Computed values

## a-In–Ga–Zn–O with cation ratio In:Ga:Zn = 4:2:3, O atom (neighbours Zn at 2.02 Å (which has 5 O), In at 2.09 Å (4 O), In at 2.32 Å (5 O), In at 2.33 Å (5 O); 2.53 Å from the defect) at an O vacancy (charge +2; the missing O was bonded to 1 In, 1 Ga and 1 Zn; nearest metals Zn at 2.1 Å, Ga at 2.4 Å, In at 2.5 Å, In at 3.0 Å and Zn at 3.0 Å)
r2SCAN with a full core hole results
remark: such values missed their lab check; a learned potential made the glass
O K-edge XAS onset shift vs. the same atom in the defect-free structure: -0.89 eV
O K-edge absorption centroid shift relative to the same atom without the defect: -0.19 eV

## amorphous indium zinc oxide with an atomic In:Zn ratio of 1:3, O atom (neighbours Zn at 1.95 Å (which has 4 O), Zn at 2.07 Å (4 O), Zn at 2.08 Å (4 O), In at 2.11 Å (5 O); 2.44 Å from the defect) at an O vacancy (charge 0; the missing O was bonded to 3 In and 1 Zn; nearest metals In at 2.0 Å, In at 2.0 Å, In at 2.7 Å, Zn at 2.7 Å and Zn at 2.9 Å)
r2SCAN with a full core hole results
remark: such values missed their lab check; a learned potential made the glass; it may ionize in a larger cell
O K-edge XAS onset shift vs. the same atom in the defect-free structure: -0.14 eV
O K-edge absorption centroid shift relative to the same atom without the defect: -0.34 eV

## amorphous In-Ga-Zn oxide (In:Ga:Zn = 1:1:2), O atom (of a hydroxyl; neighbours Ga at 1.97 Å (which has 5 O), Zn at 2.10 Å (4 O), Zn at 2.21 Å (4 O); H at 0.971 Å; 0.97 Å from the defect) at interstitial H (charge +1; as a hydroxyl; nearest metals Ga at 2.3 Å, Zn at 2.4 Å, Zn at 2.5 Å, Zn at 2.6 Å and In at 3.1 Å)
LAK with a full core hole on r2SCAN geometries results
remark: such values missed their lab check; a learned potential made the glass
O K-edge XAS onset shift vs. the same atom in the defect-free structure: 1.42 eV
O K-edge absorption centroid shift relative to the same atom without the defect: 0.44 eV

## amorphous InGaZnO₄ generated with a cooling rate of 270 K/ps, O atom (of a hydroxyl; neighbours Zn at 2.08 Å (which has 5 O), Zn at 2.11 Å (4 O), In at 2.19 Å (5 O); H at 0.975 Å; 0.98 Å from the defect) at interstitial H (charge +1; as a hydroxyl; nearest metals Zn at 2.5 Å, Zn at 2.5 Å, In at 2.7 Å, Ga at 3.0 Å and Ga at 3.0 Å)
r2SCAN with a full core hole results
remark: such values missed their lab check; a learned potential made the glass
O K-edge XAS onset shift vs. the same atom in the defect-free structure: 2.45 eV
O K-edge absorption centroid shift relative to the same atom without the defect: 0.61 eV

## non-crystalline In₂O₃, O atom (neighbours In at 2.09 Å (which has 6 O), In at 2.14 Å (5 O), In at 2.17 Å (6 O), In at 2.20 Å (5 O); 3.01 Å from the defect) at an O vacancy (charge 0; the missing O was bonded to 4 In; nearest metals In at 1.6 Å, In at 1.8 Å, In at 2.2 Å, In at 2.5 Å and In at 3.6 Å)
r2SCAN with half a core hole results
remark: such values missed their lab check; a learned potential made the glass
O K-edge XAS onset shift vs. the same atom in the defect-free structure: -0.37 eV
O K-edge absorption centroid shift relative to the same atom without the defect: 0.46 eV

## amorphous indium gallium oxide with an atomic In:Ga ratio of 3:1, O atom (neighbours Ga at 1.88 Å (which has 4 O), Ga at 1.94 Å (5 O), In at 2.12 Å (5 O); 2.93 Å from the defect) at an O vacancy (charge 0; the missing O was bonded to 3 In and 1 Ga; nearest metals Ga at 1.6 Å, In at 1.9 Å, In at 2.4 Å, In at 2.5 Å and In at 3.7 Å)
r2SCAN with a full core hole results
remark: such values missed their lab check; a learned potential made the glass
O K-edge XAS onset shift vs. the same atom in the defect-free structure: -0.35 eV
O K-edge absorption centroid shift relative to the same atom without the defect: -0.05 eV

## amorphous indium gallium oxide with an atomic In:Ga ratio of 1:1, O atom (neighbours In at 2.19 Å (which has 4 O), In at 2.20 Å (5 O), In at 2.21 Å (6 O), In at 2.24 Å (5 O); 2.76 Å from the defect) at an O vacancy (charge 0; the missing O was bonded to 2 In and 1 Ga; nearest metals Ga at 1.7 Å, In at 1.9 Å, In at 2.0 Å, Ga at 3.7 Å and In at 3.7 Å)
r2SCAN with a full core hole results
remark: such values missed their lab check; a learned potential made the glass; the structure isn't a minimum in HSE06
O K-edge XAS onset shift vs. the same atom in the defect-free structure: -0.44 eV
O K-edge absorption centroid shift relative to the same atom without the defect: -0.06 eV

## a-In–Ga–Zn–O with cation ratio In:Ga:Zn = 1:1:4, O atom (of a hydroxyl; neighbours Zn at 2.05 Å (which has 4 O), Zn at 2.05 Å (4 O), Zn at 2.15 Å (4 O); H at 0.987 Å; 0.99 Å from the defect) at interstitial H (charge +1; as a hydroxyl; nearest metals Zn at 2.5 Å, Zn at 2.5 Å, Zn at 2.6 Å, Zn at 2.7 Å and Ga at 3.2 Å)
r2SCAN with a full core hole results
remark: such values missed their lab check; a learned potential made the glass
O K-edge XAS onset shift vs. the same atom in the defect-free structure: 1.97 eV
O K-edge absorption centroid shift relative to the same atom without the defect: 0.67 eV

## a-In–Ga–Zn–O with cation ratio In:Ga:Zn = 2:1:2, O atom (neighbours Ga at 1.93 Å (which has 4 O), Zn at 1.98 Å (4 O), Zn at 1.99 Å (5 O), In at 2.17 Å (6 O); 2.52 Å from the defect) at an O vacancy (charge 0; the missing O was bonded to 1 In, 1 Ga and 2 Zn; nearest metals Zn at 1.5 Å, Ga at 1.7 Å, In at 1.9 Å, Zn at 2.6 Å and Zn at 3.6 Å)
r2SCAN with a full core hole results
remark: such values missed their lab check; a learned potential made the glass
O K-edge XAS onset shift vs. the same atom in the defect-free structure: -0.43 eV
O K-edge absorption centroid shift relative to the same atom without the defect: 0.02 eV

## a-In–Ga–Zn–O with cation ratio In:Ga:Zn = 5:1:6, O atom (of a hydroxyl; neighbours Ga at 2.05 Å (which has 5 O), Zn at 2.12 Å (5 O), In at 2.22 Å (5 O); H at 0.984 Å; 0.98 Å from the defect) at interstitial H (charge +1; as a hydroxyl; nearest metals Zn at 2.6 Å, Ga at 2.7 Å, Zn at 2.8 Å, Zn at 2.8 Å and In at 2.9 Å)
r2SCAN with a full core hole results
remark: such values missed their lab check; a learned potential made the glass
O K-edge XAS onset shift vs. the same atom in the defect-free structure: 2.51 eV
O K-edge absorption centroid shift relative to the same atom without the defect: 0.92 eV

## a-In–Ga–Zn–O with cation ratio In:Ga:Zn = 2:1:1, O atom (neighbours In at 2.08 Å (which has 5 O), In at 2.13 Å (6 O), In at 2.16 Å (5 O); 2.86 Å from the defect) at an O vacancy (charge 0; the missing O was bonded to 2 In and 2 Zn; nearest metals Zn at 1.6 Å, Zn at 1.9 Å, In at 2.1 Å, In at 2.5 Å and Ga at 3.4 Å)
r2SCAN with a full core hole results
remark: such values missed their lab check; a learned potential made the glass
O K-edge XAS onset shift vs. the same atom in the defect-free structure: -0.33 eV
O K-edge absorption centroid shift relative to the same atom without the defect: -0.07 eV

## a-In–Ga–Zn–O with cation ratio In:Ga:Zn = 3:1:2, O atom (of a hydroxyl; neighbours Zn at 2.02 Å (which has 4 O), In at 2.13 Å (5 O), In at 2.38 Å (5 O); H at 0.970 Å; 0.97 Å from the defect) at interstitial H (charge +1; as a hydroxyl; nearest metals Zn at 2.5 Å, In at 2.5 Å, Zn at 2.7 Å, In at 2.8 Å and Ga at 3.5 Å)
LAK with a full core hole on r2SCAN geometries results
remark: such values missed their lab check; a learned potential made the glass; includes a lasting rearrangement of the glass
O K-edge XAS onset shift vs. the same atom in the defect-free structure: 1.77 eV
O K-edge absorption centroid shift relative to the same atom without the defect: 0.72 eV

## non-crystalline Ga₂O₃, O atom (of a hydroxyl; neighbours Ga at 1.94 Å (which has 5 O), Ga at 1.97 Å (5 O); H at 0.968 Å; 0.97 Å from the defect) at interstitial H (charge +1; as a hydroxyl; nearest metals Ga at 2.4 Å, Ga at 2.5 Å, Ga at 3.0 Å, Ga at 3.3 Å and Ga at 3.4 Å)
r2SCAN with half a core hole results
remark: such values missed their lab check; a learned potential made the glass
O K-edge XAS onset shift vs. the same atom in the defect-free structure: 1.77 eV
O K-edge absorption centroid shift relative to the same atom without the defect: 0.74 eV

## a-In–Ga–Zn–O with cation ratio In:Ga:Zn = 5:1:3, O atom (neighbours Ga at 1.84 Å (which has 4 O), In at 2.19 Å (6 O), In at 2.28 Å (6 O), Zn at 2.35 Å (5 O); 2.68 Å from the defect) at an O vacancy (charge +2; the missing O was bonded to 2 In and 1 Zn; nearest metals Zn at 2.2 Å, In at 2.3 Å, In at 2.7 Å, Zn at 3.2 Å and In at 3.3 Å)
r2SCAN with half a core hole results
remark: such values missed their lab check; a learned potential made the glass
O K-edge XAS onset shift vs. the same atom in the defect-free structure: -0.13 eV
O K-edge absorption centroid shift relative to the same atom without the defect: -0.17 eV

## a-In–Ga–Zn–O with cation ratio In:Ga:Zn = 1:3:2, O atom (neighbours Ga at 1.93 Å (which has 4 O), Ga at 1.96 Å (3 O), Ga at 2.01 Å (4 O), In at 2.41 Å (5 O); 2.36 Å from the defect) at an O vacancy (charge 0; the missing O was bonded to 3 Ga; nearest metals Ga at 1.4 Å, Ga at 1.7 Å, Ga at 2.1 Å, Ga at 3.5 Å and Ga at 3.5 Å)
LAK with a full core hole on r2SCAN geometries results
remark: such values missed their lab check; a learned potential made the glass
O K-edge XAS onset shift vs. the same atom in the defect-free structure: -0.20 eV
O K-edge absorption centroid shift relative to the same atom without the defect: -0.33 eV